Compound  System  Functional  Remark  Reaction energy (from the separated reactants to the separated products) [eV]
non-crystalline HfO₂ with 6.7 surface OH groups per square nanometer  reaction [C4H9S]* + LaCp3 → C5H5* + [C4H9S]La(C5H5)2 (LaCp3 = tris(cyclopentadienyl)lanthanum) at a full inhibitor layer of butanethiol (bound by BuSH + OH* → C4H9S* + H2O; 3.3 per nm²), less one molecule per cell,, 1.19 nm² cell  HSE06-D3(BJ)//r²SCAN+rVV10  not checked against measurements; one patch of a glass that a learned potential made  2.17